Simulation summary

Quantum ESPRESSO (PBE, equivalent core) gives the +1% strained H-Si(O)-O-Si-CN dimer a N(1s) core-electron binding energy shift of -1.43 eV and a ΔEB(Si 2p) of the left atom of 1.52 eV. Quantum ESPRESSO (PBE, equivalent core) predicts that the H2N-Si(NH)-Si-H dimer structure (ε = +1.5%) has a N(1s) core-electron binding energy shift of 0.15 eV, a ΔEB(Si 2p) of the left atom of 0.84 eV and a Si 2p binding energy shift of the right atom of 0.07 eV. VASP (PBE, half hole) predicts that the H3C-Si(NH)-Si-H dimer structure (ε = +1.5%) has a N(1s) core-electron binding energy shift of -1.44 eV, a ΔEB(Si 2p) of the left atom of 0.43 eV and a Si 2p binding energy shift of the right atom of 0.01 eV. VASP (PBE, initial state) predicts that the H–Si(NH)–Si–CH3 dimer under a strain of +0.5% has a N(1s) core-electron binding energy shift of -0.18 eV, a ΔEB(Si 2p) of the left atom of 0.14 eV and a Si 2p binding energy shift of the right atom of -0.10 eV. Quantum ESPRESSO (PBE, equivalent core) gives the H-Si(NH)-S-Si-Cl dimer structure at +0.5% strain a N(1s) core-electron binding energy shift of -1.32 eV and a Si 2p binding energy shift of the right atom of 1.21 eV. VASP (PBE, initial state) predicts that the F–Si(NH)–Si(O)–CN dimer with sulfur inserted into the dimer bond has a N(1s) core-electron binding energy shift of -0.63 eV, a ΔEB(Si 2p) of the left atom of 0.60 eV and a Si 2p binding energy shift of the right atom of 0.97 eV. r2SCAN ΔSCF with a full core hole predicts that the dimer-reconstructed surface with NC–Si–NH–Si(O)–F units at an applied strain of −2% has a N(1s) core-electron binding energy shift of -1.03 eV and a ΔEB(Si 2p) of the left atom of 1.29 eV. VASP (PBE, initial state) predicts that the H3CO–Si(NH)–O–Si(O)–OCH3 dimer under +2% strain has a N(1s) core-electron binding energy shift of -0.91 eV and a Si 2p binding energy shift of the right atom of 0.81 eV. VASP (PBE, half hole) gives the H3C–Si(NH)–O–Si(O)–OH dimer under +1.5% strain a N(1s) core-electron binding energy shift of -1.77 eV and a Si 2p binding energy shift of the right atom of 2.08 eV. r2SCAN ΔSCF with a full core hole predicts that H3CO–Si(NH)–O–Si–CH3 dimers has a N(1s) core-electron binding energy shift of -1.01 eV and a Si 2p binding energy shift of the right atom of 1.21 eV. VASP (PBE, half hole) gives H3C–Si(NH)–O–Si–CN dimers at +1.5% strain a N(1s) core-electron binding energy shift of -0.88 eV and a ΔEB(Si 2p) of the left atom of 1.08 eV. Quantum ESPRESSO (PBE, equivalent core) predicts that H2N–Si–NH–Si(O)–H dimers has a N(1s) core-electron binding energy shift of -0.01 eV, a ΔEB(Si 2p) of the left atom of 1.24 eV and a Si 2p binding energy shift of the right atom of 1.40 eV. VASP (PBE, half hole) gives the NC–Si(μ-NH)Si–F surface dimer (strain ε = +1.5%) a N(1s) core-electron binding energy shift of -0.88 eV and a Si 2p binding energy shift of the right atom of 1.52 eV. Quantum ESPRESSO (PBE, equivalent core) predicts that HO–Si–O–Si–CN dimers at +1% strain has a N(1s) core-electron binding energy shift of -1.33 eV and a ΔEB(Si 2p) of the left atom of 1.62 eV. Quantum ESPRESSO (PBE, equivalent core) predicts that the H2N–Si(O)–Si(NH)–OH dimer with one O atom inserted into the dimer bond has a N(1s) core-electron binding energy shift of 0.45 eV and a Si 2p binding energy shift of the right atom of 1.91 eV. VASP (PBE, half hole) predicts that HO–Si–NH–Si–CN dimers at −1% strain has a N(1s) core-electron binding energy shift of -0.57 eV and a ΔEB(Si 2p) of the left atom of 1.16 eV. VASP (PBE, half hole) gives the F-Si(NH)-NH-Si-CN dimer structure a N(1s) core-electron binding energy shift of -0.77 eV, a ΔEB(Si 2p) of the left atom of 1.57 eV and a Si 2p binding energy shift of the right atom of 1.25 eV. VASP (PBE, initial state) predicts that NC–Si–Si–F dimers has a N(1s) core-electron binding energy shift of -0.89 eV and a Si 2p binding energy shift of the right atom of 0.69 eV. VASP (PBE, initial state) predicts that H2N–Si–Si–Br dimers at +1.5% strain has a N(1s) core-electron binding energy shift of -0.39 eV. VASP (PBE, initial state) gives the NC–Si–Si–CH3 surface dimer a N(1s) core-electron binding energy shift of -0.41 eV and a Si 2p binding energy shift of the right atom of -0.03 eV. Quantum ESPRESSO (PBE, equivalent core) gives Br–Si–NH–Si(O)–Br dimers at +0.5% strain a N(1s) core-electron binding energy shift of -0.65 eV and a Si 2p binding energy shift of the right atom of 1.85 eV. VASP (PBE, half hole) gives H2N–Si–Si–CH3 dimers a N(1s) core-electron binding energy shift of 0.08 eV, a ΔEB(Si 2p) of the left atom of 0.69 eV and a Si 2p binding energy shift of the right atom of 0.35 eV.